DFT results

crystal  space group  case  theory  remark  net spin magnetic moment per cell [Bohr magnetons]  maximum site-projected spin moment [Bohr magnetons]
LiHFeAsO5  P-1  Li-site Pb (PbLi), on 1 of 4 sublattice sites  TASK  not the ground state  19  4.251
HfZr3O8  C222  Sc substituting for Zr (site 1 of 2), 1 in 12  AM05  doubtful: the moment doesn't fit the electron count, so bands are partly filled on this k-mesh  0.794  0.076
1T-SnSe2  P-3m1  V substituting for Sn, 11.1% V  r²SCAN+rVV10  doubtful: the moment doesn't fit the electron count, so bands are partly filled on this k-mesh  1.153  1.546
CdSiP2  I-42d  Si-site Mn (MnSi), on 1 of 10 sublattice sites  r²SCAN+rVV10  -  3  3.224
Ga2Al4N3P3  Cm  neutral vacancy on the Al sublattice (VAl) (site 4 of 4), 48 atoms per supercell  DFT-LDA  doubtful  0.000  0.000
ScVF6  Fm-3m  neutral vanadium antisite on the Sc site, 32 atoms per supercell  HSE06 hybrid DFT  -  10  1.888
Cs2MgMnCl6  I4/mmm  Cl-site Br (BrCl), on 1 of 18 sublattice sites  r2SCAN meta-GGA  -  15  4.591
In4Ga2TeSe5  P3m1  Ga-site Si (SiGa) (next to 1 In and 3 Se), on 1 of 6 sublattice sites  HSE06+D3(BJ)  doubtful  0.500  0.058
Rb2FeI4  P21  neutral vacancy on the Rb sublattice (VRb) (7-fold site), 28 atoms per supercell  PBEsol0  -  17  3.866
Rb2CuBr3  Pnma  Br-site S (SBr) (site 1 of 3), on 1 of 24 sublattice sites  r²SCAN+D3(BJ)-ATM  -  0.985  0.316
BaHOBr  Pnma  Br-site Te (TeBr), on 1 of 8 sublattice sites  N12  -  1.002  0.382
Sc2MnS4  C2/m  S-site Cl (ClS) (4-fold site), on 1 of 16 sublattice sites  r2SCAN meta-GGA  doubtful  0.327  4.411